formula; case; functional; remark; greatest recoil energy of any of the slab's Si atoms [eV]; greatest recoil energy of any of the slab's N atoms [eV]; greatest recoil energy of any of the slab's H atoms [eV]
amorphous Si3N4 with NH2 and NH (rearranged configuration); one impact of a neutral 35 eV Ar atom, incident along the normal, aimed at a point 0.1 Å from the middle of the widest gap between the top atoms, on a line that passes 1.87 Å from H 2.1 Å below the top and 0.54 Å from N 3.1 Å below the top, slab at 0 K; r²SCAN molecular dynamics; "the total energy wasn't well conserved; one trajectory, not a mean; a learned potential made the glass"; 1.76; 12.34; 2.04